Calculations on the carbon-depositing step CH3C* → CH3* + C* on the (0001) face of ruthenium with rev-vdW-DF2 (remark: this method missed its lab check; a stray imaginary mode, so a lower structure may lie near) yield a reaction barrier measured from the adsorbed reactant of 1.45 eV.